We ran GGA-PBEsol on a neutral Al_Mg center (next to 4 Al, 2 In and 6 Mg) in ordered MgAl0.5In0.5 (P2/m) (pure-element reservoirs, 32-atom supercell) and found that its formation enthalpy is 0.3 eV.
We ran GGA-PBE on a neutral Mg_Zn center (site 2 of 2) in ordered Mg0.5Cd0.25Zn0.25Te (P1) (pure-element reservoirs, 32-atom supercell) and found that its formation enthalpy is -0.9 eV.
When a neutral Va_O center in sodium vanadium oxide Na3VO4 (I-42m) (pure-element reservoirs, 32-atom supercell) is calculated with GGA-PBE (remark: doubtful: it includes the strain energy of another functional's geometry), the formation enthalpy is 5.2 eV.
We ran PET-OMat-S+D3(BJ) (machine-learned potential) on a neutral As vacancy (next to 3 Ga and 1 In) in In3Ga2P3As2 (Cm) (30-atom cell, from the pure elements) and found that its formation enthalpy is 2.9 eV.
When a neutral v_Br center in ordered AgBr0.75Cl0.25 (Pm-3m) (pure-element reservoirs, 32-atom supercell) is calculated with r²SCAN (remark: doubtful: it includes the strain energy of another functional's geometry), the formation enthalpy is 2.3 eV.
We ran PET-MAD-S 1.6 (machine-learned potential) on a neutral v_Se center in cubic PdSe2 (in the selenium-rich limit, using a cell of 24 atoms) and found that its formation enthalpy is 1.2 eV.
We ran LDA on a neutral v_Mo center in molybdenite (MoS2) (P63/mmc) (in the sulfur-rich limit, using a cell of 24 atoms) (remark: doubtful: it includes the strain energy of another functional's geometry) and found that its formation enthalpy is 3.9 eV.
We ran PBE+D3(BJ) on a neutral S vacancy (site 5 of 5) in Nb2W2S5Se3 (P3m1) (36-atom cell, from the pure elements) and found that its formation enthalpy is 3.8 eV.
We ran GGA-PBE on a neutral B_Ni center in nickel boride Ni2B (I4/mcm) (in the boron-rich limit, using a cell of 24 atoms) (remark: doubtful: it includes the strain energy of another functional's geometry) and found that its formation enthalpy is 1.0 eV.
When a neutral C_i center in tantalum carbide TaC (P63mc) (in the carbon-rich limit, using a cell of 32 atoms) is calculated with GGA-PBE (remark: doubtful: it includes the strain energy of another functional's geometry), the formation enthalpy is 2.0 eV.
When a neutral v_Ge center (site 2 of 2) in ordered GeS0.5Se0.5 (Cm) (pure-element reservoirs, 36-atom supercell) is calculated with GGA-PBEsol, the formation enthalpy is 0.6 eV.
We ran GGA-PBE on a neutral Y_i center in lanthanum yttrium tantalum oxide LaYTa2O8 (P2) (pure-element reservoirs, 24-atom supercell) (remark: doubtful) and found that its formation enthalpy is 3.1 eV.